{"compound": "gaseous CdBr2", "system": "name: cadmium dibromide", "method": "ωB97M-V//ωB97X-D3(BJ)", "remark": "not checked against measurements", "IE_ad [eV]": 10.45, "vertical electron affinity (VEA) [eV]": 0.60, "EA_ad [eV]": 1.54, "E(neutral) − E(anion) at the anion's equilibrium geometry [eV]": 2.55}
{"compound": "gaseous CH2CH2P(O)(OH)2", "method": "ωB97M-V//ωB97X-D3(BJ)", "remark": "not checked against measurements", "adiabatic ionization energy (rearranged cation) [eV]": 7.52}
{"compound": "gaseous CF2CH2OH", "method": "ωB97M-V//ωB97X-D3(BJ)", "remark": "not checked against measurements", "IE_ad [eV]": 7.74}
{"compound": "gaseous CH2OMe", "system": "name: methoxymethyl radical", "method": "ωB97M-V//ωB97X-D3(BJ)", "IE_ad [eV]": 6.94}
{"compound": "gaseous Re", "system": "name: rhenium atom", "method": "ωB97M-V//ωB97X-D3(BJ)", "remark": "not checked against measurements", "IE_ad [eV]": 7.96}
{"compound": "gaseous Al(O2CH)3", "system": "name: tris(formato)aluminium", "method": "B2GP-PLYP-D3(BJ)//ωB97X-D3(BJ)", "remark": "not checked against measurements", "adiabatic ionization energy (rearranged cation) [eV]": 10.41}
{"compound": "gaseous CFBrCF", "method": "ωB97M-V//ωB97X-D3(BJ)", "remark": "not checked against measurements; a ground state's spin is unsure", "adiabatic ionization energy (rearranged cation) [eV]": 9.41}
{"compound": "gaseous WF5(NEtMe)", "system": "name: (ethylmethylamido)pentafluorotungsten", "method": "B2GP-PLYP-D3(BJ)//ωB97X-D3(BJ)", "remark": "not checked against measurements; the ion is at best metastable", "IE_ad [eV]": 9.17}
{"compound": "gaseous AlHBr", "system": "name: bromohydridoaluminium", "method": "PBE0-D3(BJ)//ωB97X-D3(BJ)", "IE_ad [eV]": 7.42}
{"compound": "gaseous GeCl(NEt2)", "system": "name: chloro(diethylamido)germanium", "method": "ωB97M-V//ωB97X-D3(BJ)", "remark": "not checked against measurements", "IE_ad [eV]": 8.11}
{"compound": "gaseous Ir(SiH3)(CO)", "system": "name: carbonyl(silyl)iridium", "method": "ωB97M-V//ωB97X-D3(BJ)", "remark": "not checked against measurements; unsure, as CCSD(T) disagrees", "adiabatic ionization energy (rearranged cation) [eV]": 7.35}
{"compound": "gaseous C2F4", "system": "name: tetrafluoroethylene", "method": "r2SCAN-D4//ωB97X-D3(BJ)", "IE_ad [eV]": 9.55}
{"compound": "gaseous Os(OH)", "system": "name: hydroxoosmium", "method": "PBE0-D3(BJ)//ωB97X-D3(BJ)", "remark": "not checked against measurements", "IE_ad [eV]": 8.25, "vertical electron affinity (VEA) [eV]": 0.90, "EA_ad [eV]": 1.07, "E(neutral) − E(anion) at the anion's equilibrium geometry [eV]": 1.44}
{"compound": "gaseous SiF3Cl", "system": "name: chlorotrifluorosilane", "method": "r2SCAN-D4//ωB97X-D3(BJ)", "IE_ad [eV]": 12.50}
{"compound": "gaseous RhF4", "system": "name: rhodium tetrafluoride", "method": "B2GP-PLYP-D3(BJ)//ωB97X-D3(BJ)", "remark": "not checked against measurements; a ground state's spin is unsure", "IE_ad [eV]": 12.27}
{"compound": "gaseous SnH(PH3)", "system": "name: hydrido(phosphine)tin", "method": "ωB97M-V//ωB97X-D3(BJ)", "remark": "not checked against measurements", "IE_ad [eV]": 6.38}
{"compound": "gaseous W(CO)4(OH2)", "system": "name: aquatetracarbonyltungsten", "method": "ωB97M-V//ωB97X-D3(BJ)", "remark": "not checked against measurements; far from the other functionals", "IE_ad [eV]": 7.13}
{"compound": "gaseous SeH(OtBu)", "system": "name: (tert-butoxo)hydridoselenium", "method": "PBE0-D3(BJ)//ωB97X-D3(BJ)", "remark": "not checked against measurements; the ion is at best metastable", "IE_ad [eV]": 8.13}
{"compound": "gaseous Co(EtCp)2", "system": "name: bis(ethylcyclopentadienyl)cobalt", "method": "B2GP-PLYP-D3(BJ)//ωB97X-D3(BJ)", "remark": "this method's mean absolute error is over its lab check's limit; the double hybrid and the other functionals disagree", "IE_ad [eV]": 4.07}
{"compound": "gaseous ZrCl3Br", "system": "name: bromotrichlorozirconium", "method": "PBE0-D3(BJ)//ωB97X-D3(BJ)", "remark": "not checked against measurements", "IE_ad [eV]": 10.64, "vertical electron affinity (VEA) [eV]": 1.15, "EA_ad [eV]": 1.64, "E(neutral) − E(anion) at the anion's equilibrium geometry [eV]": 2.22}
{"compound": "gaseous GaMe2(iBu)", "system": "name: isobutyldimethylgallium", "method": "r2SCAN-D4//ωB97X-D3(BJ)", "remark": "not checked against measurements", "IE_ad [eV]": 7.76}
{"compound": "gaseous TiF2(NMe2)2", "system": "name: bis(dimethylamido)difluorotitanium", "method": "B2GP-PLYP-D3(BJ)//ωB97X-D3(BJ)", "remark": "not checked against measurements; spin-contaminated", "IE_ad [eV]": 7.95}
{"compound": "gaseous CH3CFCH3", "method": "ωB97M-V//ωB97X-D3(BJ)", "remark": "not checked against measurements", "IE_ad [eV]": 6.97}
{"compound": "gaseous In(CH2Ph)Cl", "system": "name: (benzyl)chloroindium", "method": "ωB97M-V//ωB97X-D3(BJ)", "remark": "not checked against measurements", "IE_ad [eV]": 6.80}
{"compound": "gaseous BMeF", "system": "name: fluoro(methyl)boron", "method": "B2GP-PLYP-D3(BJ)//ωB97X-D3(BJ)", "IE_ad [eV]": 6.90}
{"compound": "gaseous GaF", "system": "name: gallium monofluoride", "method": "PBE0-D3(BJ)//ωB97X-D3(BJ)", "remark": "not checked against measurements", "IE_ad [eV]": 10.49}
{"compound": "gaseous Rh(CO)(CNMe)", "system": "name: carbonyl(methyl isocyanide)rhodium", "method": "PBE0-D3(BJ)//ωB97X-D3(BJ)", "remark": "not checked against measurements; a ground state's spin is unsure", "IE_ad [eV]": 6.83}
{"compound": "gaseous SeO2Br2", "system": "name: dibromodioxoselenium", "method": "ωB97M-V//ωB97X-D3(BJ)", "remark": "not checked against measurements; the ion is at best metastable", "IE_ad [eV]": 11.00}
{"compound": "gaseous Li(O2CH)", "system": "name: (formato)lithium", "method": "r2SCAN-D4//ωB97X-D3(BJ)", "remark": "not checked against measurements", "adiabatic ionization energy (rearranged cation) [eV]": 9.14}
{"compound": "gaseous GeCl2Br2", "system": "name: dibromodichlorogermane", "method": "r2SCAN-D4//ωB97X-D3(BJ)", "remark": "not checked against measurements", "IE_ad [eV]": 10.30, "vertical electron affinity (VEA) [eV]": 1.16, "EA_ad [eV]": 2.33, "E(neutral) − E(anion) at the anion's equilibrium geometry [eV]": 3.52}
{"compound": "gaseous TiOCl", "system": "name: chlorooxotitanium", "method": "ωB97M-V//ωB97X-D3(BJ)", "remark": "not checked against measurements", "IE_ad [eV]": 8.17, "vertical electron affinity (VEA) [eV]": 1.31, "EA_ad [eV]": 1.43, "E(neutral) − E(anion) at the anion's equilibrium geometry [eV]": 1.52}
{"compound": "gaseous Zr(NH2)2", "system": "name: diamidozirconium", "method": "ωB97M-V//ωB97X-D3(BJ)", "remark": "not checked against measurements; a ground state's spin is unsure; spin-contaminated", "IE_ad [eV]": 5.98, "vertical electron affinity (VEA) [eV]": 0.36, "EA_ad [eV]": 0.49}